DFT results

GGA-PBEsol predicts that Y8Ag2Ga intermetallic (space group #12) has a density of states within about 0.4 eV of the Fermi energy of 0.914 states/eV per atom.
GGA-PBEsol gives Ru2IrCo4 intermetallic (space group #8) a density of states within about 0.4 eV of the Fermi energy of 1.325 states/eV per atom, a spin polarization P close to the Fermi level of -22.07 % and a maximum spin magnetic moment on a single atom of 1.535 μB.
rMGGAC predicts that Pd5Sn intermetallic (space group #155) has a density of states within about 0.4 eV of the Fermi energy of 0.644 states/eV per atom.
HSE predicts that ordered Ti2CS0.5Se0.5 (space group #187) has a density of states within about 0.4 eV of the Fermi energy of 0.235 states/eV per atom.
r²SCAN predicts that Ca substituting for Mg (Ca_Mg) in MgIrNiGa intermetallic (space group #216) (12.5% Ca-doped) has a density of states within about 0.4 eV of the Fermi energy of 0.391 states/eV per atom.
r²SCAN predicts that Mo2Co3Rh3 (space group Pm) has a density of states within about 0.4 eV of the Fermi energy of 0.613 states/eV per atom, a spin polarization P close to the Fermi level of 2.56 % and a maximum spin magnetic moment on a single atom of 1.348 μB.
vdW-DF-cx predicts that a neutral Sc-on-La antisite in Mg6LaSc (space group P4/mmm) (32-atom cell) has a density of states within about 0.4 eV of the Fermi energy of 0.569 states/eV per atom.
r²SCAN gives NbNiSn intermetallic (space group #194) a density of states within about 0.4 eV of the Fermi energy of 0.783 states/eV per atom.